First-principles data

MgRh2In (P4/mmm) was studied in r2SCAN meta-GGA, where its ε2^inter(0.5 eV) equals 21, its ε2^inter(0.75 eV) equals 18, its ε2^inter(1 eV) equals 18, its ε2^inter(1.25 eV) equals 19, its ε2^inter(1.5 eV) equals 20 and its ε2^inter(2 eV) equals 18.
Sc2Ir4GaSi3 (P-4m2) was studied in r2SCAN meta-GGA, where its ε2^inter(3 eV) equals 16 and its ε2^inter(5 eV) equals 7.2.
Co3NiB4 (Pm) was studied in r2SCAN meta-GGA, where its ε2^inter(0.5 eV) equals 10, its ε2^inter(0.75 eV) equals 21, its ε2^inter(1 eV) equals 36, its ε2^inter(1.25 eV) equals 42, its ε2^inter(1.5 eV) equals 35 and its ε2^inter(2 eV) equals 26.
Within r2SCAN meta-GGA, Sr2PtSn2 (C2/m) is found to have an ε2^inter(3 eV) of 9.3 and an ε2^inter(5 eV) of 5.4.
Within r2SCAN meta-GGA, Y2CmN3 (P-3m1) is found to have an ε2^inter(3 eV) of 4.7 and an ε2^inter(5 eV) of 4.6.
Within r2SCAN meta-GGA, Ho5Si3B (P6_3/mcm) is found to have an ε2^inter(3 eV) of 12 and an ε2^inter(5 eV) of 9.1.
Mg2Pt5Ge (Pbam) was studied in r2SCAN meta-GGA, where its ε2^inter(0.5 eV) equals 29, its ε2^inter(0.75 eV) equals 42, its ε2^inter(1 eV) equals 44, its ε2^inter(1.25 eV) equals 52, its ε2^inter(1.5 eV) equals 49 and its ε2^inter(2 eV) equals 35.
Within r2SCAN meta-GGA, Ca3Ga2Al9 (Immm) is found to have an ε2^inter(0.5 eV) of 94, an ε2^inter(0.75 eV) of 52, an ε2^inter(1 eV) of 47, an ε2^inter(1.25 eV) of 33, an ε2^inter(1.5 eV) of 33 and an ε2^inter(2 eV) of 30.
ScZnIn (P63mc) was studied in r2SCAN meta-GGA, where its ε2^inter(3 eV) equals 15 and its ε2^inter(5 eV) equals 11.
NdRhSi3 (I4mm) was studied in r2SCAN meta-GGA, where its ε2^inter(0.5 eV) equals 36, its ε2^inter(0.75 eV) equals 37, its ε2^inter(1 eV) equals 30, its ε2^inter(1.25 eV) equals 28, its ε2^inter(1.5 eV) equals 31 and its ε2^inter(2 eV) equals 24.
Within r2SCAN meta-GGA, Pt9InSn2 (P4/mmm) is found to have an ε2^inter(3 eV) of 17 and an ε2^inter(5 eV) of 7.2.
Y2Pt4Ge3Sb (P-4m2) was studied in r2SCAN meta-GGA, where its ε2^inter(0.5 eV) equals 60, its ε2^inter(0.75 eV) equals 25, its ε2^inter(1 eV) equals 18, its ε2^inter(1.25 eV) equals 21, its ε2^inter(1.5 eV) equals 20 and its ε2^inter(2 eV) equals 17.
Within r2SCAN meta-GGA, Ti3RhGe2 (Immm) is found to have an ε2^inter(3 eV) of 12 and an ε2^inter(5 eV) of 12.
BaSrNiCu (R3m) was studied in r2SCAN+rVV10, where its ε2^inter(0.5 eV) equals 34, its ε2^inter(0.75 eV) equals 36, its ε2^inter(1 eV) equals 22, its ε2^inter(1.25 eV) equals 17, its ε2^inter(1.5 eV) equals 14 and its ε2^inter(2 eV) equals 14.
Within r2SCAN meta-GGA, Sc6MgPt5 (Immm) is found to have an ε2^inter(0.5 eV) of 109, an ε2^inter(0.75 eV) of 66, an ε2^inter(1 eV) of 33, an ε2^inter(1.25 eV) of 20, an ε2^inter(1.5 eV) of 11 and an ε2^inter(2 eV) of 8.2.
Within r2SCAN meta-GGA, Lu3Ru2Ge3 (Cmcm) is found to have an ε2^inter(0.5 eV) of 20, an ε2^inter(0.75 eV) of 21, an ε2^inter(1 eV) of 33, an ε2^inter(1.25 eV) of 28, an ε2^inter(1.5 eV) of 24 and an ε2^inter(2 eV) of 15.
Mn6Ga2CN (Fm-3m) was studied in r2SCAN meta-GGA, where its ε2^inter(0.5 eV) equals 40, its ε2^inter(0.75 eV) equals 35, its ε2^inter(1 eV) equals 29, its ε2^inter(1.25 eV) equals 27, its ε2^inter(1.5 eV) equals 23 and its ε2^inter(2 eV) equals 22.
TlAg2InSe4 (I-4) was studied in r2SCAN+rVV10, where its ε2^inter(3 eV) equals 5.8 and its ε2^inter(5 eV) equals 7.6.
Sr2Pt (C2/m) was studied in r2SCAN+rVV10, where its ε2^inter(3 eV) equals 6.7 and its ε2^inter(5 eV) equals 3.5.
Zr2Mo (C2/m) was studied in r2SCAN meta-GGA, where its ε2^inter(3 eV) equals 21 and its ε2^inter(5 eV) equals 10.
Cs2CdF5 (P4/mmm) was studied in r2SCAN meta-GGA, where its ε2^inter(3 eV) equals 0.00 and its ε2^inter(5 eV) equals 0.00.
Ta2Zn3Al3 (Pmmm) was studied in r2SCAN meta-GGA, where its ε2^inter(3 eV) equals 15 and its ε2^inter(5 eV) equals 13.
Sc5RhAg4 (P4/mmm) was studied in r2SCAN meta-GGA, where its ε2^inter(0.5 eV) equals 47, its ε2^inter(0.75 eV) equals 18, its ε2^inter(1 eV) equals 11, its ε2^inter(1.25 eV) equals 7.3, its ε2^inter(1.5 eV) equals 6.8 and its ε2^inter(2 eV) equals 6.3.
Within r2SCAN meta-GGA, NiCu3 (P-6m2) is found to have an ε2^inter(0.5 eV) of 67, an ε2^inter(0.75 eV) of 37, an ε2^inter(1 eV) of 26, an ε2^inter(1.25 eV) of 21, an ε2^inter(1.5 eV) of 19 and an ε2^inter(2 eV) of 16.